compound, space group, case, theory, result
trigonal BaMnPtO6, P312, "(11-20) slab, film 7.7 angstroms in thickness", r2SCAN+rVV10, work function φ 5.91 eV
trigonal ZrTi2Te6, P-31m, "2D form, 2-layer", rev-vdW-DF2, computed energy band gap 0.00 eV
triclinic Li6Nb2O7, P-1, -, PBEsol, bulk modulus K 101 GPa
monoclinic Mg3SSe2, Cc, "(010) slab, film 18.6 angstroms in thickness", N12-SX, electron affinity χ 2.64 eV